Formula & Space group & System & Functional & Remark & Initial-state C 1s binding-energy shift from the perfect crystal (one atom 3.7 Å from the defect's centre) [eV] & Initial-state C 1s binding-energy shift from the perfect crystal (one atom 3.8 Å from the defect's centre, the lower in value of 2 sorts there) [eV] & Initial-state C 1s binding-energy shift from the perfect crystal (one atom 3.8 Å from the defect's centre, the higher in value of 2 sorts there) [eV] \\
\hline
4H-silicon carbide & P6₃mc, No. 186 & F_C–Ti_Si complex, 4H polytype, +3 charge state, C site with 4 Si neighbors at 1.88–1.90 Å and Si site with 4 C neighbors at 1.88–1.89 Å & r2SCAN & such values missed their lab check & 1.48 & 1.31 & 1.46 \\